Computed values

crystal	case	functional	remark	result
solid Zn(C14H24N)(C5Me5) (C14H24N has SMILES Cc1c(C)c(C)[c-](CCCN(C)C)c1C)	molecular crystal, space group P21/c, 4 formula units per primitive cell	PBE0-D4//rev-vdW-DF2	the same calculation in rev-vdW-DF2 missed its lab check on differences between like compounds	sublimation energy excluding zero-point and thermal contributions 121.3 kJ/mol; enthalpy of sublimation at 298 K, estimated as the static sublimation energy minus 2RT 116.4 kJ/mol; D4 vdW part of the vibrationless sublimation energy 133.9 kJ/mol
hexagonal GaN	point defect Ir$_{\mathrm{Ga}}$, total magnetic moment 2 μB for q = 0 and 3 μB for q = -1	HISS	from an extrapolated curve; such barriers missed their lab check, and real ones can be far lower	ΔE$_{b}$ for hole capture, q = -1 (classical, from potential energy curves along the configuration coordinate) 1.50 eV
pseudomorphic Nb film on Ir(100)	-	r²SCAN+rVV10	this method missed its lab check on wetting	energy per atom to add ML 1, referenced to strain-free bulk metal (negative if wetting) -0.64 eV; energy per atom to add ML 2, referenced to strain-free bulk metal -0.14 eV; energy per atom to add ML 3, referenced to strain-free bulk metal 0.19 eV; change in surface energy on adding the first monolayer, relative to the bulk metal -1.40 J m-2; first-layer binding energy per atom with respect to isolated gas-phase atoms (positive if bound) 7.40 eV; overlayer-to-subsurface energy difference per atom, E$_{sub}$ − E$_{surf}$, for the first ML capped by one substrate layer -0.73 eV
isolated neutral La–Hf diatomic system	lowest-energy state found, with respect to the isolated atoms	scalar-relativistic PBE0	not checked against measurements	interaction potential at an internuclear distance of 0.9 Å 474.6 eV; interaction potential at an internuclear distance of 1 Å 299.9 eV